Simulation summary

Crystal; Space group; Functional; Enthalpy of formation [eV/atom]; expt.
Li3PH5B; Cm; r2SCAN meta-GGA; -0.43; -
Y-Pt-Al compound YPt2Al2; P4/nmm; r2SCAN meta-GGA; -1.21; -
Al8Ca4TeSe15; P2; r2SCAN meta-GGA; -1.37; -
BeGeN2; P-4m2; r2SCAN meta-GGA; -0.76; -
Ba2Al2GeSi; Pmm2; rev-vdW-DF2; -0.49; -
yttrium tungsten oxide Y6WO12; R-3; r2SCAN+rVV10; -3.68; formation enthalpy = -6694 kJ/mol
Li-Pt compound LiPt2; Fd-3m; r2SCAN meta-GGA; -0.47; -
zirconium selenide Zr2Se3; R-3m; r2SCAN+D4; -1.47; -
Ba3SnS4; R3m; r2SCAN meta-GGA; -1.96; -
Li2SiN2; I-42d; r2SCAN meta-GGA; -1.07; -
ordered In0.5Ga0.5Cl3; P312; r2SCAN+rVV10; -1.41; -
Sb2O3; P21/m; r2SCAN+rVV10; -1.43; Sb2O3 (phase not stated): formation enthalpy = -708.8 kJ/mol (298 K)
indium oxide iodide (InOI); Pmmn; rev-vdW-DF2; -1.13; -
osmium beryllium germanide OsBeGe; P4/nmm; r2SCAN meta-GGA; 0.00; -
Nb5B3C; Cmcm; r2SCAN meta-GGA; -0.66; -
CaK2SiO4; I-4; DFT-LDA; -2.77; -
ordered Mg0.5Cd0.5S; R-3m; HSE06 hybrid DFT; -1.10; -
PdTl2; I4/mcm; r2SCAN+rVV10; -0.18; -
InGa2AsP2; Imm2; HSE06 hybrid DFT; -0.42; -
Sn2BF7; P31m; rev-vdW-DF2; -2.55; -
Hf-Rh compound Hf3Rh5; Pbam; r2SCAN meta-GGA; -0.94; -
Li5ON; R3m; HSE06+D3; -1.07; -
half-Heusler RuZrSb; -; r2SCAN meta-GGA; -0.66; -
sodium magnesium rhodium hydride NaMgRhH6; F-43m; DFT-LDA; -0.47; -